formula	system	theory	remark	infrared intensity (per cell, field normal to the surface) [km/mol]
hydroxylated (101) face of α-cristobalite SiO2 with 4.9 OH nm⁻² present as single silanols	band of the Si-O stretch of OH bonded to Si (mixed with the motion of the slab's own bonds; the higher in wavenumber of 2 such; 2 modes per cell) at the reacting site after the step O-H* + Mo(NtBu)2(NMe2)2 → O-Mo(NtBu)2(NMe2)* + HNMe2, 1.6 nm² cell	rev-vdW-DF2	not checked against measurements; the product may have lower forms	66